Computed values

1. low-density a-InGaZnO4 (ρ = 4.75 g/cm³), O atom (bonded to 1 In, 1 Ga and 1 Zn; 3.79 Å from the defect) at an O vacancy holding one H (charge -1; as H on metal; the missing O was bonded to 2 In, 1 Ga and 1 Zn; nearest metals In at 1.7 Å, Ga at 2.0 Å, In at 2.4 Å, Zn at 2.7 Å and Zn at 3.4 Å): LAK on r2SCAN geometries (remark: such values missed their lab check; a learned potential made the glass; it may ionize in a larger cell; metals trap two of the electrons, and in HSE06 such forms are almost never as stable as charge +1) quadrupole coupling C_Q of ¹⁷O 4.43 MHz
2. amorphous indium zinc oxide with an atomic In:Zn ratio of 5:1, O atom (bonded to 3 In; 3.39 Å from the defect) at an O vacancy (charge +2; the missing O was bonded to 1 In and 2 Zn; nearest metals Zn at 2.0 Å, Zn at 2.1 Å, In at 2.3 Å, Zn at 3.2 Å and In at 3.6 Å): LAK on r2SCAN geometries (remark: such values missed their lab check; a learned potential made the glass) quadrupole coupling C_Q of ¹⁷O 4.05 MHz
3. amorphous gallium zinc oxide with an atomic Ga:Zn ratio of 5:1, O atom (bonded to 3 Ga; 3.80 Å from the defect) at an O vacancy with one H 3.9 Å away (charge -1; as H on metal; the missing O was bonded to 2 Ga and 2 Zn; the metals nearest to the vacant site are Ga at 1.4 Å, Ga at 1.7 Å, Ga at 2.1 Å, Ga at 3.0 Å and Ga at 3.6 Å): LAK on r2SCAN geometries (remark: such values missed their lab check; a learned potential made the glass; metals trap two of the electrons) quadrupole coupling C_Q of ¹⁷O 5.56 MHz
4. amorphous indium gallium zinc oxide with an atomic ratio of In:Ga:Zn = 2:3:1, O atom (bonded to 3 In and 1 Zn; 2.72 Å from the defect) at an O vacancy (charge 0; the missing O was bonded to 1 In, 1 Ga and 2 Zn; nearest metals Ga at 1.3 Å, Zn at 1.8 Å, Zn at 1.9 Å, In at 2.4 Å and In at 3.3 Å): HSE06 on r2SCAN geometries (remark: such values missed their lab check; a learned potential made the glass; the sign means little, as η is near 1) quadrupole coupling C_Q of ¹⁷O 1.82 MHz
5. amorphous indium gallium oxide with an atomic In:Ga ratio of 1:1, O atom (bonded to 2 In and 1 Ga at 1.86 to 2.12 Å), pristine structure from quench run 8: LAK on r2SCAN geometries (remark: such values missed their lab check; a learned potential made the glass) quadrupole coupling C_Q of ¹⁷O 3.34 MHz
6. amorphous In-Ga oxide (In:Ga = 1:2), O atom (bonded to 2 In and 1 Ga at 1.82 to 2.10 Å), defect-free, quenched sample 8: r2SCAN with semicore states (remark: such values missed their lab check; a learned potential made the glass) quadrupole coupling C_Q of ¹⁷O 5.70 MHz
7. amorphous indium gallium oxide with an atomic In:Ga ratio of 2:1, O atom (bonded to 2 In and 1 Ga; 2.96 Å from the defect) at an O vacancy holding two H (charge +2; as one H on metal and a hydroxyl; the missing O was bonded to 2 In and 1 Ga; nearest metals Ga at 1.9 Å, In at 2.2 Å, In at 2.2 Å, In at 3.4 Å and In at 3.7 Å): HSE06 on r2SCAN geometries (remark: such values missed their lab check; a learned potential made the glass) quadrupole coupling C_Q of ¹⁷O 5.10 MHz
8. amorphous indium gallium zinc oxide with an atomic ratio of In:Ga:Zn = 1:4:1, O atom (bonded to 3 Ga; 3.69 Å from the defect) at an O vacancy holding one H (charge +1; as H on metal; the missing O was bonded to 2 Ga and 1 Zn; nearest metals Ga at 1.7 Å, Ga at 2.2 Å, Zn at 2.7 Å, Ga at 2.9 Å and Ga at 3.5 Å): LAK on r2SCAN geometries (remark: such values missed their lab check; a learned potential made the glass) quadrupole coupling C_Q of ¹⁷O 5.05 MHz
9. amorphous indium gallium zinc oxide with an atomic ratio of In:Ga:Zn = 1:2:1, O atom (bonded to 1 In, 1 Ga and 2 Zn; 3.52 Å from the defect) at an O vacancy (charge 0; the missing O was bonded to 2 Ga and 2 Zn; nearest metals Ga at 1.3 Å, Zn at 1.8 Å, Zn at 2.0 Å, Ga at 2.4 Å and Ga at 3.2 Å): HSE06 on r2SCAN geometries (remark: such values missed their lab check; a learned potential made the glass; includes a lasting rearrangement of the glass) quadrupole coupling C_Q of ¹⁷O 2.27 MHz
10. amorphous gallium zinc oxide with an atomic Ga:Zn ratio of 1:1, O atom (bonded to 2 Ga and 1 Zn; 2.57 Å from the defect) at an O vacancy with one H 4.0 Å away (charge -1; as H on metal; the missing O was bonded to 2 Ga and 2 Zn; the metals nearest to the vacant site are Ga at 1.3 Å, Zn at 1.8 Å, Zn at 2.1 Å, Zn at 3.2 Å and Zn at 3.4 Å): LAK on r2SCAN geometries (remark: such values missed their lab check; a learned potential made the glass; metals trap two of the electrons) quadrupole coupling C_Q of ¹⁷O 4.13 MHz
11. amorphous Ga-Zn oxide (Ga:Zn = 2:1), O atom (bonded to 3 Ga; 2.51 Å from the defect) at an O vacancy with one H 2.8 Å away (charge -1; as H on metal; the missing O was bonded to 2 Ga and 1 Zn; the metals nearest to the vacant site are Ga at 1.5 Å, Ga at 1.5 Å, Zn at 2.6 Å, Ga at 3.5 Å and Zn at 3.5 Å): LAK on r2SCAN geometries (remark: such values missed their lab check; a learned potential made the glass; metals trap two of the electrons) quadrupole coupling C_Q of ¹⁷O 4.51 MHz
12. amorphous indium gallium zinc oxide with an atomic ratio of In:Ga:Zn = 3:2:1, O atom (of a hydroxyl; neighbours Ga at 1.90 Å (which has 5 O), Zn at 1.95 Å (4 O), In at 2.65 Å (6 O); H at 1.002 Å; 1.0 Å from the defect) at interstitial H (charge -1; as a hydroxyl; nearest metals Ga at 2.4 Å, Ga at 2.5 Å, Zn at 2.5 Å, In at 2.7 Å and In at 2.7 Å): LAK on r2SCAN geometries (remark: such values missed their lab check; a learned potential made the glass; it may ionize in a larger cell; metals trap two of the electrons, and in HSE06 such forms are almost never as stable as charge +1) quadrupole coupling C_Q of ¹⁷O 4.25 MHz, field-gradient asymmetry η 0.62
13. amorphous indium zinc oxide with an atomic In:Zn ratio of 1:5, O atom (bonded to 2 In and 2 Zn; 3.80 Å from the defect) at interstitial H (charge +1; as a hydroxyl; nearest metals In at 2.5 Å, Zn at 2.5 Å, Zn at 2.6 Å, Zn at 2.8 Å and Zn at 2.8 Å): LAK on r2SCAN geometries (remark: such values missed their lab check; a learned potential made the glass; includes a lasting rearrangement of the glass) quadrupole coupling C_Q of ¹⁷O 2.52 MHz
14. amorphous gallium zinc oxide with an atomic Ga:Zn ratio of 1:2, O atom (neighbours Zn at 1.89 Å (which has 4 O), Zn at 1.91 Å (4 O), Zn at 2.00 Å (3 O), Zn at 2.04 Å (4 O); 3.69 Å from the defect) at an O vacancy holding one H (charge -1; as H on metal; the missing O was bonded to 1 Ga and 3 Zn; nearest metals Ga at 1.8 Å, Zn at 2.1 Å, Zn at 2.2 Å, Zn at 2.8 Å and Zn at 3.2 Å): r2SCAN meta-GGA (remark: such values missed their lab check; a learned potential made the glass; metals trap two of the electrons, and in HSE06 such forms are almost never as stable as charge +1; the sign means little, as η is near 1) quadrupole coupling C_Q of ¹⁷O -2.05 MHz, field-gradient asymmetry η 0.95
15. amorphous indium gallium oxide with an atomic In:Ga ratio of 1:5, O atom (bonded to 1 In and 2 Ga at 1.81 to 2.44 Å), pristine structure from quench run 5: r2SCAN with semicore states (remark: such values missed their lab check; a learned potential made the glass) quadrupole coupling C_Q of ¹⁷O 6.73 MHz
16. amorphous indium zinc oxide with an atomic In:Zn ratio of 2:1, O atom (bonded to 3 In at 2.05 to 2.17 Å), pristine structure from quench run 4: r2SCAN with semicore states (remark: such values missed their lab check; a learned potential made the glass) quadrupole coupling C_Q of ¹⁷O 5.11 MHz
17. amorphous In-Zn oxide (In:Zn = 1:2), O atom (bonded to 1 In and 2 Zn; 2.87 Å from the defect) at an O vacancy with one H 2.9 Å away (charge -1; as H on metal; the missing O was bonded to 1 In and 3 Zn; the metals nearest to the vacant site are Zn at 1.5 Å, Zn at 1.6 Å, Zn at 1.9 Å, In at 2.7 Å and In at 2.9 Å): HSE06 on r2SCAN geometries (remark: such values missed their lab check; a learned potential made the glass; metals trap two of the electrons, and in HSE06 such forms are almost never as stable as charge +1) quadrupole coupling C_Q of ¹⁷O 4.70 MHz
18. amorphous gallium zinc oxide with an atomic Ga:Zn ratio of 1:5, O atom (bonded to 1 Ga and 3 Zn; 2.62 Å from the defect) at interstitial H (charge -1; as a hydroxyl; nearest metals Zn at 2.3 Å, Zn at 2.4 Å, Zn at 2.5 Å, Ga at 2.5 Å and Zn at 2.7 Å): HSE06 on r2SCAN geometries (remark: such values missed their lab check; a learned potential made the glass; metals trap two of the electrons, and in HSE06 such forms are almost never as stable as charge +1; includes a lasting rearrangement of the glass) quadrupole coupling C_Q of ¹⁷O -3.27 MHz
19. amorphous indium zinc oxide with an atomic In:Zn ratio of 1:3, O atom (bonded to 4 Zn at 1.93 to 2.07 Å), pristine structure from quench run 7: LAK on r2SCAN geometries (remark: such values missed their lab check; a learned potential made the glass) quadrupole coupling C_Q of ¹⁷O -1.35 MHz
20. amorphous indium gallium zinc oxide with an atomic ratio of In:Ga:Zn = 3:1:1, O atom (bonded to 2 In and 1 Ga; 1.82 Å from the defect) at interstitial H (charge +1; as a hydroxyl; nearest metals Zn at 2.4 Å, Zn at 2.4 Å, In at 2.7 Å, In at 2.9 Å and Ga at 3.0 Å): LAK on r2SCAN geometries (remark: such values missed their lab check; a learned potential made the glass) quadrupole coupling C_Q of ¹⁷O 3.39 MHz
21. amorphous indium gallium zinc oxide with an atomic ratio of In:Ga:Zn = 2:1:2, O atom (bonded to 2 In and 1 Ga; 3.81 Å from the defect) at interstitial H (charge -1; as a hydroxyl; nearest metals Zn at 2.6 Å, Zn at 2.7 Å, In at 2.7 Å, Ga at 3.0 Å and Zn at 3.2 Å): LAK on r2SCAN geometries (remark: such values missed their lab check; a learned potential made the glass; it may ionize in a larger cell; metals trap two of the electrons, and in HSE06 such forms are almost never as stable as charge +1; includes a lasting rearrangement of the glass) quadrupole coupling C_Q of ¹⁷O 4.08 MHz